Calculations on I replacing Se (I_{Se}) (site 2 of 3) in a sheet of ordered W₀.₅Mo₀.₅S₁.₂₅Se₀.₇₅ (I doping level: 16.7%) with PBEsol (remark: doubtful: the cell may not be fully relaxed) yield a work function φ of 3.66 eV.
Calculations on the (11-20) surface of TaNbN2 in P-6m2 (5.8 Å film) with LDA yield a work function φ of 4.44 eV.
Calculations on the (10-10) surface of Hf2ZrCN2 in P-3m1 (8.4 Å film) with PBE yield a work function φ of 3.82 eV.
Calculations on a (001) film of AlCu (about 13 Å thick (on the ordered crystal's own axes), with Ag for the outermost Cu) with r²SCAN yield a work function φ of 4.17 eV.